Calculated properties

When an osmium dopant on a hafnium site in monoclinic HfO2 (charge +1, spin 3/2, about C1 symmetry, nucleus: O with 1 Os at 2.05 Å and 3 Hf at 2.18 to 2.33 Å, 2.05 Å from the atom with the most spin) is calculated with PBEsol on HSE06 geometries, the isotropic ¹⁷O hyperfine coupling a is -2.85 MHz, the axial ¹⁷O hyperfine coupling b (A∥ = a + 2b) is 2.71 MHz, the quadrupole coupling eQVzz/h of ¹⁷O is -3.08 MHz and the net spin on the atom (in its Voronoi cell) is 0.103 electrons.